{"formula": "HfSnO4", "sg": "Cmmm", "case": "face: (1 0 0)", "xc": "r2SCAN", "(100) surface energy (lowest-energy termination) [J/m²]": 1.17}
{"formula": "Fm-3m Au(100)/Amm2 KNbO3(100) junction", "xc": "r²SCAN+rVV10", "remark": "this method failed a lab check: work of separation", "interface separation energy [J/m²]": 0.341}
{"formula": "P4mm BaTiO3(100)/R-3m Sr3V2O8(0001) junction", "xc": "r²SCAN+rVV10", "interface separation energy [J/m²]": 1.20, "minimum interfacial distance [Å]": 1.97, "interfacial dipole shift [eV]": 2.60}
{"formula": "GaSb/GaAs0.25Sb0.75 on InP0.75Sb0.25(001)", "xc": "HSE06 with spin–orbit coupling", "ΔEc (GaAs0.25Sb0.75 relative to GaSb) [eV]": -0.304, "ΔEv (GaSb relative to GaAs0.25Sb0.75) [eV]": 0.114, "computed energy gap of GaSb [eV]": 0.646, "computed energy gap of GaAs0.25Sb0.75 [eV]": 0.456}